According to r2SCAN, Y$_{6}$SbAs$_{2}$S$_{3}$ (C2/m) has a states at Fermi level with spin-orbit coupling of 0.33 per eV per atom. According to r2SCAN, Pt$_{2}$BaGe$_{2}$ (C2/c) has a states at Fermi level with spin-orbit coupling of 0.32 per eV per atom. According to r2SCAN, C15 Ir$_{2}$Tm has a states at Fermi level with spin-orbit coupling of 0.65 per eV per atom. According to r2SCAN, U4Re7Si6 (Im-3m) has a states at Fermi level with spin-orbit coupling of 0.61 per eV per atom. According to r2SCAN, Pt$_{7}$Ni$_{5}$ (Pmm2) has a states at Fermi level with spin-orbit coupling of 0.67 per eV per atom and a cohesive energy with spin-orbit coupling of 4.99 eV/atom. According to r2SCAN, AlMnHf (Imma) has a states at Fermi level with spin-orbit coupling of 0.73 per eV per atom and a cohesive energy with spin-orbit coupling of 4.67 eV/atom. According to r2SCAN, MgHf2Ir3 (P4/mmm) has a states at Fermi level with spin-orbit coupling of 0.37 per eV per atom and a cohesive energy with spin-orbit coupling of 6.37 eV/atom. At the r2SCAN level, Ca2Pt4Ge3Si (P-4m2) shows a states at Fermi level with spin-orbit coupling of 0.42 per eV per atom. According to r2SCAN, Pd4PtSb2 (P4/mmm) has a states at Fermi level with spin-orbit coupling of 0.53 per eV per atom. According to r2SCAN, La2Co2Sn (Cmmm) has a states at Fermi level with spin-orbit coupling of 0.61 per eV per atom. At the r2SCAN level, Co$_{9}$Mn$_{2}$Hf (R-3m) shows a states at Fermi level with spin-orbit coupling of 0.87 per eV per atom and a cohesive energy with spin-orbit coupling of 4.61 eV/atom. At the r2SCAN+rVV10 level, SnGaIn$_{2}$Se$_{6}$ (C2/c) shows a states at Fermi level with spin-orbit coupling of 0.17 per eV per atom. According to r2SCAN, fluorite-type Ga$_{2}$Au has a states at Fermi level with spin-orbit coupling of 0.28 per eV per atom. According to r2SCAN, Sn$_{3}$Co$_{2}$ (R-3c) has a states at Fermi level with spin-orbit coupling of 0.42 per eV per atom. According to r2SCAN, Y2Ta4Al3C3 (C2/c) has a states at Fermi level with spin-orbit coupling of 0.44 per eV per atom and a cohesive energy with spin-orbit coupling of 6.64 eV/atom. According to r2SCAN+rVV10, Bi$_{4}$ZrScCa$_{2}$ (P2/m) has a states at Fermi level with spin-orbit coupling of 0.25 per eV per atom.